Cl3 Hg8 I1 N4 [P3̄m1]; SOGGA (remark: doubtful: the cell and its end members may not have kept one structure); mixing energy relative to Hg₂NCl and Hg₂NI in the P63/mmc structure: 4.774 meV atom⁻¹
Cl1 Hg8 I3 N4 [P3̄m1]; SOGGA (remark: doubtful: the cell and its end members may not have kept one structure); mixing energy relative to Hg₂NCl and Hg₂NI in the P63/mmc structure: 0.365 meV atom⁻¹